## Y2GaCu3O6 (C2/m)
HSE06 results
remark: doubtful: the cell and its end members may not have kept one structure
energy relative to the composition-weighted average of YCuO2 and GaCuO2 in their R-3m forms: 57.87 meV atom⁻¹